First-principles data

We ran PBEsol+DMFT on VRu3 (space group Pm-3m) and found that its calculated bandgap energy is 0.00 eV.

When TaMoN (space group P4/nmm) is calculated with MS2, the density of states within about 0.4 eV of the Fermi energy is 0.274 states/eV per atom.